{"formula": "orthorhombic cesium tetrahydroaluminate", "case": "Ge at the Al position (GeAl), 1 in 4", "xc": "DFT-PBE", "lattice constant a [angstrom]": 10.27, "lattice parameter b [angstrom]": 5.851, "c-axis lattice parameter [angstrom]": 8.119, "mean distance between the dopant and its 4 nearest neighbours [angstrom]": 1.657, "ΔV_atom/V_atom [%]": -0.786}
{"formula": "Hg3 Se1 Te4 Zn2", "sg": "#8", "xc": "DFT (r2SCAN)", "lattice constant a [angstrom]": 23.18, "lattice parameter b [angstrom]": 4.440, "c-axis lattice parameter [angstrom]": 6.317, "crystallographic density D_x [g/cc]": 7.016, "average nearest-neighbour interatomic distance [angstrom]": 2.655, "β (conventional cell) [degrees]": 105.7}